Crystal & Space group & Case & Method & Result \\
\hline
Ni2Cu3 & C2/m, No. 12 & +1.2% (001) biaxial strain & PET-OMat-S (machine-learned potential) & strain energy 2.288 meV atom⁻¹; ⟨σ_∥⟩ (tension positive) 2.639 GPa \\
TiVO4 & Pc, No. 7 & under uniaxial strain of -1.5% in the [010] direction & PET-OMat-S (machine-learned potential) & strain energy 1.141 meV atom⁻¹; uniaxial normal stress (compression negative) -2.340 GPa \\